DFT results

1. SrMg11Rh (C2/m): r2SCAN meta-GGA states at the Fermi level per eV per atom of its element (Sr 4d) 1.48, states at the Fermi level per eV per atom of its element (Rh 4d) 0.58
2. C22H24N4O4Zn (#2): r2SCAN+rVV10 energy above hull 207 meV/atom, cohesive energy 4.86 eV/atom, density 1.55 g/cm³
3. KCoInCl6 (#5): r2SCAN+U+rVV10 distance to the next valence band of its spin 0.02 eV
4. Sr2Mn(BO3)2 (#166): r2SCAN+U nearest neighbours (B–O) 1.38 Å, nearest neighbours (Mn–O) 2.16 Å, nearest neighbours (Sr–O) 2.67 Å
5. C7H10F6O4 (#15): HSE06 hybrid DFT computed least direct gap 8.12 eV, computed band gap with spin-orbit coupling 8.12 eV
6. Ba4MgPu3O12 (#12): r2SCAN+U energy above hull 19 meV/atom, density 7.80 g/cm³
7. GdCo3B2 (#191), 155Gd Mössbauer effect: r2SCAN meta-GGA isomer shift against a source in SmPd3 (Gd) 0.23 mm/s, quadrupole coupling (Gd) 17.12 mm/s, field gradient Vzz (Gd) 38.9 ×10²¹ V/m², field gradient's asymmetry (Gd) 0.00
8. V2W6Al (C2/m): r2SCAN meta-GGA reflectance (450 nm) 54 %, reflectance (550 nm) 58 %, reflectance (633 nm) 59 %, reflectance (650 nm) 59 %
9. Ca2Ag7Al12 (P-6): r2SCAN meta-GGA interband ε2 (0.5 eV) 116, interband ε2 (0.75 eV) 91, interband ε2 (1 eV) 55, interband ε2 (1.25 eV) 41, interband ε2 (1.5 eV) 31, interband ε2 (2 eV) 28
10. Ag3Mn2Br8 (#12): HSE06 hybrid DFT sizes of the largest moments within atomic spheres (Mn) 4.39 μB, sizes of the largest moments within atomic spheres (Ag) 0.26 μB
11. Cu2InGe (#11): r2SCAN meta-GGA elastic constant (C46) -4.7 GPa
12. TlCdTeCl (#156): HSE06 hybrid DFT computed least direct gap 2.52 eV, computed band gap with spin-orbit coupling 2.18 eV, computed least direct gap with spin-orbit coupling 2.18 eV